DFT results

RPBE predicts that the orthorhombic Ba4ZnSi3 (0 0 1) surface (Pmm2) (remark: on the first side of (001), next to Ba and Zn) has a DFT-RPBE H2 dissociation barrier starting from the gas-phase molecule of 0.285 eV, an ETS for H2 dissociation in RPBE of 0.29 eV and a DFT-RPBE energy of side-by-side H2 dissociation products of -0.49 eV.

r²SCAN predicts that the orthorhombic Fe2Ni5Ga (0 1 2) surface (Fmmm) has a workfunction of 4.9 eV.

the study of adsorption in HSE06+D4 (starting from r²SCAN's structures) predicts that the (11-20) surface of Ca2CuZn2P3 (P63/mmc) (slab: large) has a CO adsorption energy (HSE06+D4) of -0.91 eV.

RPBE gives the Ruddlesden-Popper Eu2TiO4 (0 0 1) surface an E_ads(O) from RPBE of 2.39 eV, a CO adsorption energy using the revised PBE functional of Hammer, Hansen and Nørskov of -0.40 eV and an energy of adsorption of O minus that of CO using the Hammer–Hansen–Nørskov revised PBE (RPBE) functional of 2.79 eV.